Calculated properties

## the aqueous cleavage of the Si-Ge bond of Si(GeH3)2(OH)-GeH3 (a cluster model of SiGe) by HF2⁻ with NH4⁺, 3 further explicit waters, etchant at 1 mol/L, its parts already together, associative path
LC-ωPBE-D3(BJ)/SMD//B3LYP-D4 results
remark: this method missed its lab check; the change with temperature is unreliable; ωB97M-V's barriers for Ge and SiGe are far above those from measured etch rates
per-bond log10 TST rate (rate in s⁻¹) for 1 M preassociated etchant at T = 80 °C: -1.0

## the aqueous cleavage of the B-O bond of B(OH)2-OSi(OH)3 (a cluster model of borosilicate glass) by F⁻, 6 further explicit waters, etchant at 1 mol/L, associative path
LC-ωPBE-D3(BJ)/SMD//B3LYP-D4 results
remark: this method missed its lab check; the change with temperature is unreliable
lg(k/s⁻¹) per bond from Eyring theory at 80 °C and c(etchant) = 1 mol/L: 2.9

## aqueous oxidation of the Si-Si bond of Si(OH)3-SiH2BH3⁻ (a cluster model of boron-doped silicon) by HO2⁻, stepwise oxidation mechanism, 3 additional explicit waters, etchant concentration 1 mol/L
r2SCAN-D4/SMD//B3LYP-D4 results
remark: this method missed its lab check; the change with temperature is unreliable; continuum solvation is poor at so high a charge
lg(k/s⁻¹) per bond from Eyring theory at 80 °C and c(etchant) = 1 mol/L: 4.0

## OH⁻-mediated Zr–O bond scission in the ZrO2 model cluster Zr(OH)3-OZr(OH)3 in water, no extra explicit H2O, [etchant] = 1 M, hydrolytic pathway
LC-ωPBE-D3(BJ)/SMD//B3LYP-D4 results
remark: this method missed its lab check; the change with temperature is unreliable; the metal has fewer neighbors than in many solids, so may react far more easily than its film; the metal may hold too few waters; with so few waters the barrier may be far off; ωB97M-V's barriers on metals are below measured ones; forms with a further bridge, which can be much lower, were left out
lg(k/s⁻¹) per bond from Eyring theory at 80 °C and c(etchant) = 1 mol/L: 0.4

## the aqueous oxidation of the Ga-P bond of Ga(OH)2(H2O)-PH2 (a cluster model of GaP) by H2O2, 3 further explicit waters, etchant at 1 mol/L, multistep oxidation
r2SCAN-D4/SMD//B3LYP-D4 results
remark: this method missed its lab check; the change with temperature is unreliable; the metal has fewer neighbors than in many solids, so may react far more easily than its film; the metal may hold too few waters; ωB97M-V's barriers on metals are below measured ones
lg(k/s⁻¹) per bond from Eyring theory at 80 °C and c(etchant) = 1 mol/L: 3.5

## cleavage of the Si–Si bond in the Si cluster model Si(SiH3)(OH)2-SiH3 by HF in water, 4 extra explicit H2O, [etchant] = 1 M, associative pathway
DLPNO-CCSD(T)/CBS//B3LYP-D4 plus ωB97M-V/SMD solvation results
remark: this method missed its lab check; the change with temperature is unreliable
lg(k/s⁻¹) per bond from Eyring theory at 80 °C and c(etchant) = 1 mol/L: -0.7

## the aqueous cleavage of the Sc-N bond of Sc(OH)F(H2O)-NHSc(OH)2(H2O) (a cluster model of ScN) by water, 3 further explicit waters, in pure water, hydrolysis
ωB97M-V/C-PCM//B3LYP-D4 results
remark: this method missed its lab check; the change with temperature is unreliable; the metal has fewer neighbors than in many solids, so may react far more easily than its film; the metal may hold too few waters; ωB97M-V's barriers on metals are below measured ones; forms with a further bridge, which can be much lower, were left out
log10 of the per-bond transition state theory rate in s⁻¹ at 80 °C in pure H2O: 2.3
log10 of the per-bond transition state theory rate in s⁻¹ at 160 °C in pure H2O: 3.6

## aqueous cleavage of the Si-Si bond of SiF3-SiH2CH3 (a cluster model of carbon-doped silicon) by HF, 3 extra explicit H2O, [etchant] = 1 M, associative pathway
r2SCAN-D4/SMD//B3LYP-D4 results
remark: this method missed its lab check; the change with temperature is unreliable
lg(k/s⁻¹) per bond from Eyring theory at 80 °C and c(etchant) = 1 mol/L: -3.8

## aqueous Ge-Si oxidation by CH3CO3H (SiGe cluster model: Ge(OH)3-SiH3), stepwise oxidation mechanism, 3 additional explicit waters, etchant concentration 1 mol/L
LC-ωPBE-D3(BJ)/SMD//B3LYP-D4 results
remark: this method missed its lab check; the change with temperature is unreliable; ωB97M-V's barriers for Ge and SiGe are far above those from measured etch rates
lg(k/s⁻¹) per bond from Eyring theory at 80 °C and c(etchant) = 1 mol/L: -0.1

## F⁻-induced Ge–O bond scission in the GeO2 model cluster Ge(OH)3-OGe(OH)3 in water, +1 explicit H2O, [etchant] = 1 M, associative route
PBE0-D3(BJ)/SMD//B3LYP-D4 results
remark: this method missed its lab check; the change with temperature is unreliable; with so few waters the barrier may be far off
lg(k/s⁻¹) per bond from Eyring theory at 80 °C and c(etchant) = 1 mol/L: 4.8

## aqueous cleavage of the Si-H bond of Si(OH)-H on an edge of a ten-atom cage cut from silicon and capped with H, as on a (100) face (a cluster model of silicon) by F⁻ with NH4⁺, extra explicit H2O: 3, etchant: 1 mol/L, preassociated, mechanism: associative
LC-ωPBE-D3(BJ)/SMD//B3LYP-D4 results
remark: this method missed its lab check; the change with temperature is unreliable
per-bond log10 TST rate (rate in s⁻¹) for 1 M preassociated etchant at T = 80 °C: -0.3

## Si-Si oxidation step for Si in HF/H2O2/H2O solution (cluster model: Si(SiH3)2F-SiH3), stepwise oxidation by 1 molar preassociated etchant with 3 added explicit waters
r2SCAN-D4/SMD//B3LYP-D4 results
remark: this method missed its lab check; the change with temperature is unreliable
per-bond log10 TST rate (rate in s⁻¹) for 1 M preassociated etchant at T = 80 °C: 3.3

## OH⁻-mediated In–As bond scission in the InAs model cluster In(OH)2(H2O)-AsH2 in water, no extra explicit H2O, [etchant] = 1 M, hydrolytic pathway
DLPNO-CCSD(T)/CBS//B3LYP-D4 plus ωB97M-V/SMD solvation results
remark: this method missed its lab check; the change with temperature is unreliable; the metal has fewer neighbors than in many solids, so may react far more easily than its film; the metal may hold too few waters; with so few waters the barrier may be far off; ωB97M-V's barriers on metals are below measured ones
lg(k/s⁻¹) per bond from Eyring theory at 80 °C and c(etchant) = 1 mol/L: -3.0

## aqueous cleavage of the Si-C bond of SiF3-CH2OH (a cluster model of a low-k film, as made or after a plasma) by water, neat H₂O, associative path, 3 added explicit H₂O
DLPNO-CCSD(T)/CBS//B3LYP-D4 plus ωB97M-V/SMD solvation results
remark: this method missed its lab check; the change with temperature is unreliable
log10 of the per-bond transition state theory rate in s⁻¹ at 80 °C in pure H2O: -10.2
log10 of the per-bond transition state theory rate in s⁻¹ at 160 °C in pure H2O: -7.5